First-principles data

We ran HSE06 (relaxed in HSE06) on interstitial Cl in a non-crystalline In-Ga-Zn mixed oxide (In:Ga:Zn = 5:1:6 by moles of metal) (at a site where it rests at charge -1 as a chloride ion, with Cl bonded to Zn at 2.31 Å, Zn at 2.37 Å, In at 2.98 Å, Fermi level at the conduction band minimum, against ½Cl2) (remark: a learned potential made the glass; not checked against measurements; one site in one model) and found that its formation energy at charge -1 is -0.69 eV. When CH2 on CH3-precovered Rh(111) (7.9 CH3/nm²) (surface cell area 1.01 nm²) is calculated with optB88-vdW//rev-vdW-DF2 (remark: the same calculation in rev-vdW-DF2 missed its lab check on clean surfaces; the layer rearranges into a higher form than its reference, and a lower one may exist; the search may have missed a lower arrangement of the layer), the ΔE_form (ref. CH4(g) and H2(g)) is 1.53 eV and the ΔE_ads relative to the clean surface (positive = weaker adsorption) is 0.78 eV. We ran optB88-vdW//rev-vdW-DF2 on adsorbed CH3CHC(C)O on Mo(321) (remark: the same calculation in rev-vdW-DF2 missed its lab check) and found that its formation energy w.r.t. CH4(g) + H2O(g) + H2(g) is 2.18 eV. When CHCHCHCCHCO adsorbed on Ir(111) is calculated with optB88-vdW//rev-vdW-DF2 (remark: the same calculation in rev-vdW-DF2 missed its lab check), the formation energy w.r.t. CH4(g) + H2O(g) + H2(g) is 5.79 eV.